optB88-vdW//rev-vdW-DF2 gives the reaction Ir(MeCp)(chd)* → Ir(MeCp)* + chd* on Ir(111) precovered with 1.2 (MeCp) per nm² (1.61 nm² cell, chd: 1,3-cyclohexadiene) (remark: the same calculation in rev-vdW-DF2 missed its lab check on clean surfaces' barriers; the path may rise further; only an estimate, as no saddle converged) an activation barrier from the adsorbed reactant of 1.09 eV.
vdW-DF2 predicts that O3 adsorbed on TiN(111), with a full layer of F in the places of the next N (coverage 1.08 per nm², intact) (remark: not checked against measurements; an idealized termination; at best metastable, as a reacted form is lower in r2SCAN+rVV10; a bond of the surface opens) has an adsorption energy (negative if bound) of -2.45 eV.